Calculated properties

With optB88-vdW//rev-vdW-DF2, we obtain for the reaction SiH3N(CH3)2* → N(CH3)2* + SiH3* on Si-terminated MnP-type RhSi(011) (axes b < a < c) precovered with 7.6 Cl per nm² (in-plane cell area 1.58 nm²) (remark: the same calculation in rev-vdW-DF2 missed its lab check on clean surfaces' barriers; any barrier to entering the layer is left out) a transition-state level on the energy profile, with the gas-phase reactant as zero of -0.33 eV. Calculations on the gas-phase dissociative ionization e⁻ + PMe2(tBu) → PMe(tBu) + CH3⁺ + 2 e⁻ with B2GP-PLYP-D3(BJ)//ωB97X-D3(BJ) (remark: not checked against measurements) yield a thermochemical onset at 0 K of 12.80 eV. With DFT-r2SCAN, we obtain for a Zn atom (bonded to 4 O; 3.72 Å from the defect) at an O vacancy holding one H (charge -1; as H on metal; the missing O was bonded to 1 Ga and 3 Zn; nearest metals Zn at 1.5 Å, Ga at 1.7 Å, Zn at 2.0 Å, Zn at 2.3 Å and Ga at 3.5 Å) in amorphous 1:3:6 indium-gallium-zinc oxide (remark: not checked against measurements; a learned potential made the glass; metals trap two of the electrons, and in HSE06 such forms are almost never as stable as charge +1; without the cell's charged background, about 0.2 eV higher per unit of positive charge; with the core hole its sign may differ) a ΔE_B(Zn 1s, initial state) with respect to the pristine-film Zn average of -0.09 eV and a Zn 1s binding energy shift in the initial-state approximation, relative to the same atom without the defect of -0.02 eV. Calculations on Mo_i in amorphous Y2Si2O7 (q = 0, average of the lowest-energy sites of the cells) with DFT-r2SCAN (remark: a learned potential made the glass) yield a Bader charge of Mo of 1.08 e and a total magnetisation of 3 μ_B. With PBEsol ΔSCF on r2SCAN+rVV10 geometries, we obtain for a C atom (in C9H24HfN3; bonded to 2 H, N and C; one of 3 alike) of the adsorbed product of the step O-H* + Hf(NEtMe)4 → O-Hf(NEtMe)3* + HNEtMe on hydroxylated hexagonal La2O3(0001), with 10.0 OH per nm² (coverage 0.83 per nm²) (remark: its lab check passed, but had no case like this; one of several forms of this termination; the surface is metastable, as it has a lower form; the product may have lower forms; a little less sure, as it converged slowly) a C 1s core ionization energy (relative to the vacuum level of the surface with no adsorbate, calibrated using one experimental peak) of 289.36 eV. Calculations on an O atom (neighbours Ga at 1.82 Å (which has 4 O), In at 2.11 Å (5 O), In at 2.11 Å (5 O)) in low-density amorphous structure of InGaZnO4 at 4.75 grams per cubic centimetre (quenched structure 5, no defects, broadening of 1 eV, energy axis shifted so the ZnO peak matches experiment) with r2SCAN with half a core hole (remark: not checked against measurements; a learned potential made the glass) yield an absolute height of the 1st of 4 peaks in the oxygen K-edge absorption spectrum of 0.90 Mb, a σ_peak (O K-edge, 2nd of 4 peaks) of 0.94 Mb, an oxygen K-edge X-ray absorption cross section at peak 3 of 4 of 0.93 Mb and an O K-edge absorption cross section at the 4th of 4 peaks of 0.45 Mb. With HSE06 on r2SCAN geometries, we obtain for a Zn atom (bonded to 5 O at 1.94 to 2.22 Å) in amorphous In-Zn oxide (In:Zn = 1:1) (defect-free, quenched sample 7) (remark: such values missed their lab check; a learned potential made the glass; the sign means little, as η is near 1) a zinc-67 quadrupolar coupling C_Q of -31.4 MHz. Calculations on the reaction Al(iPr-amd)* → Al* + iPr-amd* on Al-terminated Ni2Al3(10-11) (iPr-amd: N,N'-diisopropylacetamidinate) with optB88-vdW//rev-vdW-DF2 (remark: the same calculation in rev-vdW-DF2 missed its lab check; DFT didn't follow the whole path) yield an E_TS − E_IS, with the adsorbed reactant as initial state of 0.88 eV. With HSE06 at r2SCAN's lattice, we obtain for Hf(Ga)-O(i) in β-Ga2O3 (+1 charge state, on 6-fold gallium and 3-fold oxygen sites, in C1 symmetry) an O–O bond length at the defect of 1.474 Å. With DFT-r2SCAN, we obtain for the point defect N(i) in hexagonal tantalum aluminum carbide (Ta2AlC) (P63/mmc, hexagonal) (lowest-energy site, N coordinated by 3 Al and 2 Ta, relative to gas-phase N2) (remark: not checked against measurements) a dissolution energy neglecting zero-point vibrations of -1.60 eV and a heat of solution with zero-point correction of -1.57 eV. Calculations on an O atom (bonded to 1 Ga and 2 Zn; 3.18 Å from the defect) at an O vacancy with one H 3.8 Å away (charge -1; as H on metal; the missing O was bonded to 3 Ga; the metals nearest to the vacant site are Ga at 1.4 Å, In at 2.1 Å, Zn at 2.4 Å, Ga at 3.3 Å and Ga at 3.4 Å) in amorphous In-Ga-Zn oxide (In:Ga:Zn = 1:3:2) with HSE06 on r2SCAN geometries (remark: such values missed their lab check; a learned potential made the glass; metals trap two of the electrons, and in HSE06 such forms are almost never as stable as charge +1) yield an electric quadrupole coupling constant C_Q of the O-17 nucleus of 5.93 MHz. With optB88-vdW//rev-vdW-DF2, we obtain for the surface reaction CH2CC_ads → CHCC_ads + H_ads on RuAl(110), Al/Ru termination (remark: the same calculation in rev-vdW-DF2 missed its lab check) an E_TS − E_IS, with the adsorbed reactant as initial state of 0.55 eV. Calculations on W(Hf)-H(i) in ordered Hf0.5Zr0.5O2 (Pc, monoclinic) (polar orthorhombic phase, Hf and Zr in alternate (001) planes, charge 0, spin 1/2, about C1 symmetry, nucleus: Hf with 7 O at 2.04 to 2.28 Å, 3.82 Å from the atom with the most spin) with PBEsol on HSE06 geometries (remark: hardly checked against measurements for such a metal; the isotropic part lacks core polarization) yield an isotropic hyperfine coupling constant of ¹⁷⁷Hf of 8.43 MHz and a dipolar ¹⁷⁷Hf hyperfine coupling constant T (A∥ = a_iso + 2T) of 0.58 MHz. With r2SCAN+rVV10, we obtain for the band of the Si-O stretch of O bonded to Si and Y (the lower in wavenumber of 2 such; one mode per cell) at the reacting site before the step Y-O-H* + HfCl4 → Y-O-HfCl3* + HCl (earlier: YCp3 binds at O-H and loses Cp as CpH, then H2O replaces the grafted group's Cp with OH, releasing CpH (twice)) on α-cristobalite SiO2(101) with 4.9 single silanols per nm² (1.6 nm² cell) (remark: one OH had gained or lost an atom beforehand, which the equation doesn't show; noisy force constants) an axial component of the bond's Cartesian interatomic force constant of 31.8 eV/Å² and a relative contribution of the named vibration to the band of 80 %. Calculations on an In atom (bonded to 5 O at 2.05 to 2.22 Å) in amorphous 3:2:1 indium-gallium-zinc oxide (quenched, defect-free, sample ID 4) with DFT-r2SCAN (remark: such values missed their lab check, which had only other elements; a learned potential made the glass) yield a ¹¹⁵In quadrupole coupling C_Q (eQV_zz/h) of 236 MHz and a η (EFG) of 0.17. With RPBE on rescaled r2SCAN geometries, we obtain for the Ti-S pair (Ti on Mo's site and S on Mo's site) in cubic Mo (Im-3m, cubic) (108-site supercell, 2.47 Å apart on lattice sites 2.73 Å apart, no shared host neighbours) (remark: the same calculation in r2SCAN missed its lab check on indium's pairs in Cu and Ag) an E_b (positive if bound) of -0.047 eV. With rev-vdW-DF2//r2SCAN+rVV10, we obtain for the reaction O-H* + O-Sn(iPr)(NMe2)2* → (O)2Sn(iPr)(NMe2)* + HNMe2 (later ligand exchange; following O-H* + Sn(iPr)(NMe2)3 → O-Sn(iPr)(NMe2)2* + HNMe2; the grafted Sn is bonded to one O of the surface) on hydroxylated rutile-phase SnO2(110) bearing 4.7 terminal and 4.7 bridging OH groups per nm² (A = 1.29 nm² per surface cell) (remark: not checked against measurements; sensitive to the slab's thickness) a reaction energy with products at infinite separation of 0.20 eV, an energy change of reaction up to the adsorbed products of -0.60 eV and a ΔE_des of the gaseous product of 0.80 eV. Calculations on atomic P on the Si-terminated C49-TiSi2(021) surface (axes a < c < b, 1.2 P atoms/nm², most stable site) with rev-vdW-DF2 (remark: the real surface would probably be partly covered by its own adatoms) yield a vertical position of P above the clean surface's outermost atoms of 1.00 Å, a P–Si NN distance of 2.19 Å and a Bader charge on P of -1.16 e. With transition-state theory on PBEsol with r2SCAN+rVV10's prefactor, we obtain for Sn/Ta(110) (single adatom) (remark: the same calculation in r2SCAN+rVV10 missed its lab check on barriers) a Γ_hop per path in the easiest direction at 25 °C of 7.6e+07 s⁻¹, a Γ_hop per path in the easiest direction at 100 °C of 5.9e+08 s⁻¹, a Γ_hop per path in the easiest direction at 250 °C of 6e+09 s⁻¹ and a Γ_hop per path in the easiest direction at 400 °C of 2.2e+10 s⁻¹. With r2SCAN+rVV10, we obtain for a C atom (in a molecule with no bond to the surface; bonded to 3 H and Si; one of 3 alike) of intact adsorbed trimethyl(pyrrolidino)silane on hydroxylated α-Al2O3(0001), with 15.3 bridging OH per nm² (coverage 0.73 per nm²) a length of the C–H bond of 1.09 Å, a length of the C–Si bond of 1.87 Å and a vertical position with respect to the top non-H surface atom prior to adsorption of 3.2 Å. With DFT-r2SCAN, we obtain for oxygen vacancy in amorphous indium–gallium–zinc oxide (In:Ga:Zn atomic ratio 3:1:1) (Fermi level at the conduction band minimum (CBM), statistics over 30 possible electron trap sites) (remark: a learned potential made the glass; not checked against measurements) a proportion of sites with a stable charge of +2 of 97 % and a proportion of sites with a stable charge of 0 of 3 %. Calculations on the reaction Ni* + F* + HBr(g) → NiBr* + HF(g) at a top Ni atom (originally bonded to 5 F) on NiF2(110) (1.20 nm² cell) with rev-vdW-DF2//r2SCAN+rVV10 (remark: not checked against measurements; a state may be metastable; its electronic state is in doubt) yield a reaction energy for uptake of the ligand of -0.19 eV. With r2SCAN+rVV10 with HSE06 band edges, we obtain for a substitutional Er impurity at the Ge site in triclinic Ge$_{4}$SeS$_{3}$ (P$\bar{1}$, No. 2) (ordered alloy, 2i site 3-fold coordinated by S, average bond length 2.44 Å, elemental reservoirs) (remark: the guest's 4f shell is frozen; not checked against measurements) a defect formation enthalpy with the Fermi energy at midgap of -3.77 eV and a preferred defect charge q with the electron chemical potential at mid-gap of 1 e. With RPBE//rev-vdW-DF2, we obtain for the reaction HI* → H* + I* on Ni/Si-terminated NiSi(111) precovered with 6.0 I per nm² (1.16 nm² cell) (remark: the clean surface was searched harder than the layer; the clean surface's value is doubtful) a difference in gas-referenced transition-state energy between the covered and clean surfaces (covered − clean) of 1.20 eV. Calculations on a Si dangling bond back-bonded to two O atoms and one Si atom near the SiO2/Si0.75Ge0.25(110) interface (Si0.75Ge0.25 strained to Si) (1.4 Å into the amorphous SiO2 from interface 1, total charge 0, reaction: Si• + H2S → Si-SH + H) with HISS + transition-state theory with a kT/h prefactor (remark: one path at one site in one model; the bonds that change differ from those named; the released atom ends up bonded, not free; an end point may not be fully relaxed; more than one step, with one saddle converged; not checked against measurements) yield a log10 of the backward rate constant in s⁻¹, including ZPE correction, at 125 °C of -7.0 and a log10 of the backward rate constant in s⁻¹, including ZPE correction, at 400 °C of 1.4. With DFT-PBEsol, we obtain for the band of the skeletal bend at C bonded to Mo and O (mixed with the skeletal bend at Mo bonded to five C and four W; 4 modes per cell) at the reacting site after the step Mo(CO)6 → Mo(CO)5* + CO* on adsorbate-free W(110) (in-plane cell area of 1.1 nm²) (remark: not checked against measurements; the product may have lower forms) an infrared band strength per cell for out-of-plane polarisation of 21 km/mol. With rev-vdW-DF2, we obtain for the elementary step CH3CH(CH3)OH* → CH3CH(CH3)O* + H* on EtCp-covered Ir(111) (1.9 EtCp nm⁻²) (in-plane cell area 1.61 nm²) (remark: this method missed its lab check on clean surfaces' barriers; any barrier to entering the layer is left out) a transition-state level on the energy profile, with the gas-phase reactant as zero of -0.18 eV. With RPBE at r2SCAN's lattice, we obtain for N(O)-Zn(i) in wurtzite ZnO (P63mc, hexagonal) (charge +1, C1 symmetry, local vibrational mode: the 2nd highest of 3 found about its light atoms) (remark: its lab check passed, but had no case like this; may lie within the host's longitudinal optical band) a vibrational frequency in the harmonic approximation of 595 cm^-1. Calculations on an O vacancy near the interface of GeO2 on Ge(001) (model 2) (1.5 Å into the Ge from interface 1, total charge 0, reaction: Ge-Ge + H2O → Ge-OH + H-Ge) with RPBE (remark: one path at one site in one model; not checked against measurements) yield a ΔE_IS vs. neutral site + H2O(g) of 0.16 eV and an energy of the transition state with respect to the neutral site plus free H2O of 2.35 eV. Calculations on an ordered monolayer of the carboxylic acid C5H10O2 (R-COOH → RCOO* + ½ H2, R = butyl) on bare tetragonal W2N(001), of the β-Mo2N type (5.46 molecules per nm², 1 per cell) with optB88-vdW on rev-vdW-DF2 geometries (remark: this kind of calculation missed its lab check; such changes were mostly too negative; noisy by about 0.05 eV) yield an overlayer-induced change in work function ΔW of -1.53 eV. With DFT-HSE06, we obtain for Ti(Al)-H(i) in w-AlN (charge +1, spin 1/2, about Cs symmetry, nucleus: Al with 4 N at 1.88 to 1.90 Å, 3.21 Å from the atom with the most spin) (remark: this charge is never the stable one; the isotropic part lacks core polarization) an isotropic component of the aluminum-27 hyperfine interaction of 16.0 MHz and a ²⁷Al dipolar hyperfine coupling b (A_∥ = a_iso + 2b) of 1.28 MHz. Calculations on Fe(Ga)-Sn(Ga) in hexagonal GaN (total magnetic moment 5 μB for q = +1 and 4 μB for q = 0, metastable configuration at q = 0) with DFT-r2SCAN (remark: such values missed their lab check) yield a relaxation energy in charge state +1, from the equilibrium geometry of charge state 0 of 0.46 eV, a Huang–Rhys factor in charge state +1, starting from the geometry of charge state 0 of 7.2, an effective mode energy in charge state +1, one-dimensional +1/0 configuration coordinate of 57 meV, a relaxation energy in charge state 0, from the equilibrium geometry of charge state +1 of 0.43 eV, a Huang–Rhys factor in charge state 0, starting from the geometry of charge state +1 of 6.9 and an effective mode energy in charge state 0, one-dimensional +1/0 configuration coordinate of 53 meV.